| Crystal | Theory | Remark | Thermal conductivity at 300 K from Allen-Feldman theory [W/m·K] | Thermal diffusivity at 300 K [mm²/s] |
|---|---|---|---|---|
| amorphous Ge33Sb26Te30S11 | r2SCAN+rVV10 | a learned potential made the glass; this method failed its lab check; its conductivities tend to be low | 0.165 | 0.124 |
| amorphous 60Al2O3-40TeO2 (mol%) | r2SCAN+rVV10 | a learned potential made the glass; this method failed its lab check; its conductivities tend to be low | 0.960 | 0.418 |
| amorphous 76.1SiO2-8.7P2O5-15.2CaO (mol%) | r2SCAN+rVV10 | a learned potential made the glass; the cells have voids; this method failed its lab check; its conductivities tend to be low | 0.824 | 0.464 |
| amorphous Ge24As10Sb8Te58 | r2SCAN+rVV10 | a learned potential made the glass; this method failed its lab check; its conductivities tend to be low | 0.138 | 0.114 |
| amorphous Ge40As22Se38 | r2SCAN+rVV10 | a learned potential made the glass; this method failed its lab check; its conductivities tend to be low | 0.201 | 0.133 |
| amorphous C53Si47 (ρ = 2.746 g/cm³) | r2SCAN+rVV10 | a learned potential made the glass; this method failed its lab check; its conductivities tend to be low | 1.40 | 0.670 |
| amorphous Sb16Te69Se15 | r2SCAN+rVV10 | a learned potential made the glass; this method failed its lab check; its conductivities tend to be low | 0.149 | 0.128 |
| amorphous Si0.72Y0.21Al0.07O0.744N0.744 | r2SCAN+rVV10 | a learned potential made the glass; this method failed its lab check; its conductivities tend to be low | 0.973 | 0.472 |
| amorphous Ge45Ga17Se26Te12 | r2SCAN+rVV10 | a learned potential made the glass; this method failed its lab check; its conductivities tend to be low | 0.232 | 0.154 |
| amorphous As29Sb22Se30Te19 | r2SCAN+rVV10 | a learned potential made the glass; this method failed its lab check; its conductivities tend to be low | 0.146 | 0.112 |
| amorphous 40Al2O3-13.8Ta2O5-26.2TiO2-20SiO2 (mol%) | r2SCAN+rVV10 | a learned potential made the glass; this method failed its lab check; its conductivities tend to be low | 0.982 | 0.419 |
| amorphous 80.7HfO2-9.1Al2O3-4.5Ta2O5-5.7ZrO2 (mol%) | r2SCAN+rVV10 | a learned potential made the glass; this method failed its lab check; its conductivities tend to be low | 0.839 | 0.331 |
| amorphous Si0.67La0.19Al0.14O1.117N0.479 | r2SCAN+rVV10 | a learned potential made the glass; this method failed its lab check; its conductivities tend to be low | 0.861 | 0.426 |
| amorphous 82SiO2-6P2O5-8.7MgO-3.3K2O (mol%) | r2SCAN+rVV10 | a learned potential made the glass; this method failed its lab check; its conductivities tend to be low | 0.824 | 0.487 |
| amorphous Si93Ca7 oxynitride with 18% N | r2SCAN+rVV10 | a learned potential made the glass; this method failed its lab check; its conductivities tend to be low | 0.927 | 0.527 |
| amorphous Ge23Sb18Si18Se41 | r2SCAN+rVV10 | a learned potential made the glass; this method failed its lab check; its conductivities tend to be low | 0.159 | 0.119 |
| amorphous 58ZnO-14.8Ga2O3-23.7ZrO2-3.6In2O3 (mol%) | r2SCAN+rVV10 | a learned potential made the glass; this method failed its lab check; its conductivities tend to be low | 0.838 | 0.325 |
| amorphous Al50Y50 oxynitride with 29% N | r2SCAN+rVV10 | a learned potential made the glass; this method failed its lab check; its conductivities tend to be low | 0.892 | 0.400 |
| amorphous 72.2SiO2-16.7GeO2-6.1B2O3-5La2O3 (mol%) | r2SCAN+rVV10 | a learned potential made the glass; this method failed its lab check; its conductivities tend to be low | 0.669 | 0.389 |
| amorphous 78HfO2-22La2O3 (mol%) | r2SCAN+rVV10 | a learned potential made the glass; this method failed its lab check; its conductivities tend to be low | 0.783 | 0.333 |
| amorphous Zr57Hf33Nb10 oxide | r2SCAN+rVV10 | a learned potential made the glass; this method failed its lab check; its conductivities tend to be low | 0.906 | 0.367 |
| amorphous Sb34Te66 | r2SCAN+rVV10 | a learned potential made the glass; this method failed its lab check; its conductivities tend to be low | 0.171 | 0.148 |
| amorphous Ti42Al29Hf29 oxide | r2SCAN+rVV10 | a learned potential made the glass; this method failed its lab check; its conductivities tend to be low | 0.996 | 0.390 |
| amorphous Ge19In11Se70 | r2SCAN+rVV10 | a learned potential made the glass; this method failed its lab check; its conductivities tend to be low | 0.146 | 0.110 |
| amorphous Si29Ge23S24Se24 | r2SCAN+rVV10 | a learned potential made the glass; this method failed its lab check; its conductivities tend to be low | 0.214 | 0.153 |
| amorphous Ge20Si16Sb7Se57 | r2SCAN+rVV10 | a learned potential made the glass; this method failed its lab check; its conductivities tend to be low | 0.160 | 0.120 |
| amorphous Si94Al6 oxide | r2SCAN+rVV10 | a learned potential made the glass; the cells have voids; this method failed its lab check; its conductivities tend to be low | 0.931 | 0.568 |
| amorphous 65.6ZnO-31.8SnO2-2.6Ga2O3 (mol%) | r2SCAN+rVV10 | a learned potential made the glass; this method failed its lab check; its conductivities tend to be low | 0.824 | 0.306 |
| amorphous Ge37Te30S19Se14 | r2SCAN+rVV10 | a learned potential made the glass; this method failed its lab check; its conductivities tend to be low | 0.143 | 0.112 |
| amorphous As50Ga17Te33 | r2SCAN+rVV10 | a learned potential made the glass; this method failed its lab check; its conductivities tend to be low | 0.152 | 0.112 |
| amorphous Si15As5Te50S30 | r2SCAN+rVV10 | a learned potential made the glass; the alloy has partly unmixed; this method failed its lab check; its conductivities tend to be low | 0.134 | 0.117 |
| amorphous C64Si22H14 at 2.324 g/cm³ | r2SCAN+rVV10 | a learned potential made the glass; this method failed its lab check; its conductivities tend to be low | 1.03 | 0.555 |